Calculations on hexagonal Lu5Sb3S (P63/mcm, No. 193) with PBEsol yield a density of states within about 0.4 eV of the Fermi level of 0.567 states/eV per atom. With MVS, we obtain for TaNb2Si6 (P1) a density of states within about 0.4 eV of the Fermi level of 0.276 states/eV per atom. With r2SCAN+rVV10, we obtain for monoclinic NiIr2Cu21 (P2/m, No. 10) a density of states within about 0.4 eV of the Fermi level of 0.498 states/eV per atom. With WC, we obtain for MnFe3Ni8 (Fmmm) (+4.5% shear strain between [001] and [010]) a density of states within about 0.4 eV of the Fermi level of 0.963 states/eV per atom, a spin polarisation near the Fermi level of -34.26 % and a largest spin moment on one atom of 2.914 μB.